First-principles data

Within r²SCAN, the titanium platinum silicide TiPtSi2 (space group Pmc2_1) is found to have a ΔE_f of -0.5 eV atom⁻¹.

CdZnTe2 (space group Pmn21) was studied in RPBE (remark: doubtful: it includes the strain energy of another functional's geometry), where its ΔE_f equals -0.5 eV atom⁻¹.